First-principles data

fluorite-type CoSi2 [Fm-3m], +4.5% shear strain between [110] and [001]
functional: DFT-r2SCAN
mean nearest-neighbour (NN) spacing: 2.282 Å
minimum distance from Si to its nearest neighbors: 2.282 Å
distance from silicon to the furthest atom in its first coordination sphere: 2.320 Å

In3AlAs2Sb2 [P3m1], +2% uniaxial strain along [0001], other dimensions held
functional: DFT-r2SCAN
mean nearest-neighbour (NN) spacing: 2.668 Å
minimum distance from Sb to its nearest neighbors: 2.778 Å
distance from antimony to the furthest atom in its first coordination sphere: 2.873 Å

Ca2Hf3O8 (calcium hafnium oxide) [C2/m], +0.75% shear strain between [100] and [010]
functional: DFT-r2SCAN
mean nearest-neighbour (NN) spacing: 2.104 Å
minimum distance from Hf to its nearest neighbors: 2.029 Å
distance from hafnium to the furthest atom in its first coordination sphere: 2.194 Å

Mg2Hg4Se5Te [P3m1], on the lattice of Mg2Cd4Se5Te
functional: DFT-r2SCAN
mean nearest-neighbour (NN) spacing: 2.640 Å
mean bond length between the Hg site and its 4 nearest neighbours: 2.687 Å

rock-salt BaO [Fm-3m], +1% biaxial strain in the (001) plane, other dimensions held
functional: DFT-r2SCAN
mean nearest-neighbour (NN) spacing: 2.771 Å
minimum distance from O to its nearest neighbors: 2.771 Å
distance from oxygen to the furthest atom in its first coordination sphere: 2.799 Å

Ti3S3Se2Te [R3], on the lattice of Hf3S3Se2Te
functional: r2SCAN+D3(BJ)
mean nearest-neighbour (NN) spacing: 2.526 Å
mean bond length between the Ti site and its 6 nearest neighbours: 2.574 Å

GeSi4C5 [R3m], on the lattice of SnSi4C5
functional: DFT-r2SCAN
mean nearest-neighbour (NN) spacing: 1.937 Å
mean bond length between the Ge site and its 4 nearest neighbours: 1.991 Å

PbGe8Si3 [P3m1], +1.5% shear strain between [1-100] and [11-20]
functional: DFT-r2SCAN
mean nearest-neighbour (NN) spacing: 2.442 Å
minimum distance from Si to its nearest neighbors: 2.397 Å
distance from silicon to the furthest atom in its first coordination sphere: 2.573 Å

GeHgSe2 [R3m], on the lattice of SnHgSe2
functional: r2SCAN+rVV10
mean nearest-neighbour (NN) spacing: 2.621 Å
mean bond length between the Ge site and its 4 nearest neighbours: 2.664 Å

Mg2Pb3 intermetallic [R-3m], +1.2% shear strain between [0001] and [11-20]
functional: DFT-PBEsol
mean nearest-neighbour (NN) spacing: 3.176 Å
minimum distance from Pb to its nearest neighbors: 3.163 Å
distance from lead to the furthest atom in its first coordination sphere: 3.572 Å

Ti6InSn intermetallic [P-6m2], on the lattice of Ti6InGe
functional: DFT-r2SCAN
mean nearest-neighbour (NN) spacing: 2.869 Å
mean bond length between the Sn site and its 12 nearest neighbours: 2.886 Å

Sc2CF2 MXene, on the lattice of In2CF2
functional: DFT-r2SCAN
mean nearest-neighbour (NN) spacing: 2.322 Å
mean bond length between the Sc site and its 7 nearest neighbours: 2.363 Å

Hg4SSe2Te [P4/mmm], on the lattice of Pb4SSe2Te
functional: DFT-r2SCAN
mean nearest-neighbour (NN) spacing: 2.750 Å
mean bond length between the Hg site and its 6 nearest neighbours: 3.116 Å

In2As2STe5 [R3m], on the lattice of Bi2As2STe5
functional: r2SCAN+rVV10
mean nearest-neighbour (NN) spacing: 2.844 Å
d_avg (In site to first-shell neighbours): 2.872 Å

GeSiC2 [R3m], +1% uniaxial strain along [0001], other dimensions held
functional: DFT-r2SCAN
mean nearest-neighbour (NN) spacing: 1.779 Å
minimum distance from Ge to its nearest neighbors: 1.971 Å
distance from germanium to the furthest atom in its first coordination sphere: 1.971 Å

CuGaSn2O6 (copper gallium tin oxide) [R3], on the lattice of CuAlSn2O6
functional: DFT-r2SCAN
mean nearest-neighbour (NN) spacing: 1.984 Å
mean bond length between the Ga site and its 6 nearest neighbours: 1.999 Å

Zr2SiGeO8 [I-4m2], +2% biaxial strain in the (110) plane, other dimensions held
functional: DFT-r2SCAN
mean nearest-neighbour (NN) spacing: 1.778 Å
minimum distance from Zr to its nearest neighbors: 2.134 Å
distance from zirconium to the furthest atom in its first coordination sphere: 2.365 Å

CaAl2O4 (calcium aluminum oxide) [P2_1/m], +2.4% uniaxial strain along [100], other dimensions held
functional: DFT-r2SCAN
mean nearest-neighbour (NN) spacing: 1.963 Å
minimum distance from O to its nearest neighbors: 1.893 Å
distance from oxygen to the furthest atom in its first coordination sphere: 2.019 Å

ZrVPb intermetallic [I4/mmm], on the lattice of ZrVSb
functional: DFT-r2SCAN
mean nearest-neighbour (NN) spacing: 2.821 Å
mean bond length between the Pb site and its 9 nearest neighbours: 2.845 Å

In4As2PSb [I-4], +2% biaxial strain in the (001) plane, other dimensions held
functional: DFT-r2SCAN
mean nearest-neighbour (NN) spacing: 2.667 Å
minimum distance from In to its nearest neighbors: 2.625 Å
distance from indium to the furthest atom in its first coordination sphere: 2.828 Å

CsSbCl6 [R-3], +2.4% biaxial strain in the (0001) plane, other dimensions held
functional: DFT-r2SCAN
mean nearest-neighbour (NN) spacing: 2.556 Å
minimum distance from Cl to its nearest neighbors: 2.397 Å
distance from chlorine to the furthest atom in its first coordination sphere: 2.397 Å

Sr2AgCd intermetallic [Amm2], on the lattice of Sr2AgZn
functional: DFT-r2SCAN
mean nearest-neighbour (NN) spacing: 3.103 Å
mean bond length between the Cd site and its 2 nearest neighbours: 2.836 Å

LaNiCuZn intermetallic [R3m], on the lattice of YNiCuZn
functional: DFT-r2SCAN
mean nearest-neighbour (NN) spacing: 2.512 Å
mean bond length between the La site and its 14 nearest neighbours: 3.082 Å

Ti4GaGe (titanium gallium germanide) [P-6m2], on the lattice of Ti4GaSn
functional: DFT-r2SCAN
mean nearest-neighbour (NN) spacing: 2.698 Å
mean bond length between the Ge site and its 11 nearest neighbours: 2.871 Å